PET-MAD-S 1.6+D3(BJ) (machine-learned potential) run on C₁₄H₁₄N₄O₆ (P1̄), -1.5% uniaxial strain along [100] finished: lowest optical phonon at the zone centre (negative if imaginary) = 48.59 cm⁻¹
r²SCAN run on Ac₂NOCl (P3m1) finished: lowest optical phonon at the zone centre (negative if imaginary) = 82.78 cm⁻¹
PET-OMAD-S (machine-learned potential) run on Ba4N2S (Fd-3m) finished: lowest optical phonon at the zone centre (negative if imaginary) = 29.05 cm⁻¹
MACE-MPA-0 (machine-learned potential) run on Au6InO8 (Fm-3m) finished: lowest optical phonon at the zone centre (negative if imaginary) = 57.17 cm⁻¹
HISS+SOC run on InSiGe₂C₃N (Pm) finished: lowest optical phonon at the zone centre (negative if imaginary) = 136.0 cm⁻¹
SevenNet-l3i5 (machine-learned potential) run on CsRbO2 (C2/c) finished: lowest optical phonon at the zone centre (negative if imaginary) = 33.32 cm⁻¹
SevenNet-l3i5 (machine-learned potential) run on BaSrRh2O6 (P3m1) finished: lowest optical phonon at the zone centre (negative if imaginary) = -76.24 cm⁻¹
SevenNet-0 (machine-learned potential) run on Mg4Be3S6Se (R3m) finished: lowest optical phonon at the zone centre (negative if imaginary) = 35.35 cm⁻¹
PET-OMat-S+D3(BJ) (machine-learned potential) run on AgCdAsS₄ (I4̄) finished: lowest optical phonon at the zone centre (negative if imaginary) = 42.38 cm⁻¹
PBEsol run on ordered Mg₀.₅Cd₀.₅S₀.₇₅Se₀.₂₅ (Cmm2) finished: lowest optical phonon at the zone centre (negative if imaginary) = 50.52 cm⁻¹, mean electronic relative permittivity = 5.270, long-wavelength refractive index (mean over directions) = 2.296
PET-OMat-S (machine-learned potential) run on Mn3Nb2Ru3 (Cmmm) finished: lowest optical phonon at the zone centre (negative if imaginary) = 117.0 cm⁻¹
PBEsol run on NaSbO₃ (Cmcm) finished: lowest optical phonon at the zone centre (negative if imaginary) = -104.1 cm⁻¹
MACE-MPA-0 (machine-learned potential) run on AuAgPd₆In₄ (P3m1) finished: lowest optical phonon at the zone centre (negative if imaginary) = 34.25 cm⁻¹
PBEsol run on Ba₂PbTe₃ (P3̄m1) finished: lowest optical phonon at the zone centre (negative if imaginary) = 38.65 cm⁻¹
rVV10 run on C₁₄H₂₄N₂NiO₁₅P₄ (C2/c) finished: lowest optical phonon at the zone centre (negative if imaginary) = 41.65 cm⁻¹
PBEsol run on ordered Mg₀.₈Hg₀.₂Se (R3̄m) finished: lowest optical phonon at the zone centre (negative if imaginary) = -29.33 cm⁻¹, onset of strong absorption (10 per μm) = 2.150 eV, reflectance at 589 nm = 33.15 %, refractive index at 589 nm = 3.660, extinction coefficient at 589 nm = 0.428, refractive index at 193 nm = 2.212
PBEsol run on Lu₂Si₂O₇ (Fd3̄m) finished: lowest optical phonon at the zone centre (negative if imaginary) = 43.52 cm⁻¹
PET-OMat-S (machine-learned potential) run on Mg2Pt9Ir (P4/mmm) finished: lowest optical phonon at the zone centre (negative if imaginary) = 51.35 cm⁻¹
PBEsol+D3(BJ) run on CO₂ (P4₂/mnm) finished: lowest optical phonon at the zone centre (negative if imaginary) = 93.23 cm⁻¹
PET-OMat-S (machine-learned potential) run on NbCr₃C₄ (Fmm2) finished: lowest optical phonon at the zone centre (negative if imaginary) = 284.8 cm⁻¹
PBEsol run on Mn₅Fe (Cmmm) (remark: doubtful) finished: lowest optical phonon at the zone centre (negative if imaginary) = 162.1 cm⁻¹
PET-MAD-S 1.6 (machine-learned potential) run on In2Al3As4Bi (I-4m2) finished: lowest optical phonon at the zone centre (negative if imaginary) = 44.42 cm⁻¹
HSE06 run on ScTa₂Al₄ (I4/mmm) finished: lowest optical phonon at the zone centre (negative if imaginary) = 135.4 cm⁻¹
MACE-MPA-0 (machine-learned potential) run on MgSc₃S (Cmmm) finished: lowest optical phonon at the zone centre (negative if imaginary) = 61.39 cm⁻¹